Computed values

At the r²SCAN+U level, FePdF6 (R-3) shows a magnetization M of 0.5 μ_B/atom.
According to r2SCAN, tetragonal LuNaO8W2 (I-4m2, tetragonal) has a formation energy from the elements of -2.7 eV per atom.